At the GGA-PBE level, a (100)-oriented surface of Cd₂ZnTe₃ (space group I-4m2) (d_slab = 9.1 Å) shows an electron affinity χ of 3.82 eV.

According to HSE, the (001) surface of Na2CuInP2 (space group P-4m2) (7.1 Å film) has an electron affinity χ of 1.70 eV.

According to GGA-PBE, a (10-10)-oriented surface of hexagonal diamond (C) (13.1-Å-thick slab passivated with hydrogen) has an electron affinity χ of 0.96 eV.

According to GGA-PBEsol, a (100)-oriented surface of IrSbTe (space group Pca2₁) (d_slab = 16.0 Å) has an electron affinity χ of 4.62 eV.